According to HSE06-D3(BJ)//r²SCAN+rVV10, bis(ethylcyclopentadienyl)ruthenium adsorbed on a full inhibitor layer of 2,2,6,6-tetramethyl-3,5-heptanedione (enol) (bound by Hthd + OH* → C11H19O2* + H2O; 1.4 per nm²) on a-SiO$_{2}$ slab with 4.1 surface OH per nm² (1.45 nm² cell) (remark: not checked against measurements; one patch of a glass that a learned potential made; the reference layer relaxed to a lower form; the slab has a lower form) has an adsorption energy for molecular (undissociated) adsorption, negative if favorable of -0.90 eV.
At the rev-vdW-DF2//r²SCAN+rVV10 level, HfCl4 adsorbed on a full inhibitor layer of ethanol (bound by EtOH → C2H5O* + ½ H2; 6.7 per nm²), less one molecule per cell, on bare TiN(100) surface (1.78 nm² cell) (remark: not checked against measurements; it binds more strongly between the inhibitors) shows an adsorption energy for molecular (undissociated) adsorption, negative if favorable of -0.45 eV.
According to rev-vdW-DF2//r²SCAN+rVV10, MoO2Cl2 adsorbed on a full inhibitor layer of butanethiol (bound by BuSH → C4H9S* + ½ H2; 6.1 per nm²), less one molecule per cell, on bare Cu(111) (1.48 nm² cell) (remark: not checked against measurements; the inhibitors move aside, over an unknown barrier) has an adsorption energy for molecular (undissociated) adsorption, negative if favorable of -0.79 eV.
At the r²SCAN+rVV10 level, tetrakis(dimethylamido)hafnium adsorbed on a full inhibitor layer of acetylacetone (enol) (bound by Hacac → C5H7O2* + ½ H2; 2.7 per nm²), less one molecule per cell, on bare W(110) (1.48 nm² cell) (remark: not checked against measurements) shows an adsorption energy for molecular (undissociated) adsorption, negative if favorable of -0.92 eV.
According to r²SCAN+rVV10, pentakis(dimethylamido)tantalum adsorbed on a full inhibitor layer of acetylacetone (enol) (bound by Hacac → C5H7O2* + ½ H2; 2.5 per nm²), less one molecule per cell, on clean Ru(0001) surface (1.57 nm² cell) (remark: not checked against measurements) has an adsorption energy for molecular (undissociated) adsorption, negative if favorable of -1.17 eV.
According to rev-vdW-DF2//r²SCAN+rVV10, 1,3-dimethylimidazol-2-ylidene adsorbed on amorphous Si3N4 with 4.3 NH2 and 4.3 NH per nm² (1.16 nm² cell) (remark: not checked against measurements; one patch of a glass that a learned potential made; the slab has a lower form) has an adsorption energy for molecular (undissociated) adsorption, negative if favorable of -0.89 eV.
According to rev-vdW-DF2//r²SCAN+rVV10, H2 adsorbed on Cu2O(100) with 5.6 bridging OH per nm² (a model of copper's native oxide), carrying the product of Mo(CO)6 → Mo(CO)5* + CO (1.43 nm² cell) (remark: not checked against measurements) has an adsorption energy for molecular (undissociated) adsorption, negative if favorable of -0.08 eV.
At the rev-vdW-DF2//r²SCAN+rVV10 level, Mo(CO)6 adsorbed on a full inhibitor layer of (dimethylamino)trimethylsilane (bound by SiMe3(NMe2) → SiC5H14N* + ½ H2; 2.0 per nm²) on clean Mo(110) surface (1.54 nm² cell) (remark: not checked against measurements; it binds more strongly between the inhibitors; its electronic state is in doubt) shows an adsorption energy for molecular (undissociated) adsorption, negative if favorable of -0.26 eV.
At the optB88-vdW//r²SCAN+rVV10 level, HfCl4 adsorbed on a full inhibitor layer of acetylacetone (enol) (bound by Hacac + OH* → C5H7O2* + H2O; 4.1 per nm²) on amorphous MoO3 with 4.1 OH per nm² (a model of molybdenum's native oxide) (1.46 nm² cell) (remark: not checked against measurements; one patch of a glass that a learned potential made; the inhibitor has turned some surface atoms into loose molecules, and may etch) shows an adsorption energy for molecular (undissociated) adsorption, negative if favorable of -1.37 eV.
At the r²SCAN+rVV10 level, MoCl5 adsorbed on a full inhibitor layer of aniline (bound by aniline → C6H6N* + H*; 1.7 per nm²), less one molecule per cell, on bare amorphous HfO2 (1.19 nm² cell) (remark: not checked against measurements; includes a rearrangement of the surface; one patch of a glass that a learned potential made; the reference layer relaxed to a lower form) shows an adsorption energy for molecular (undissociated) adsorption, negative if favorable of -3.32 eV.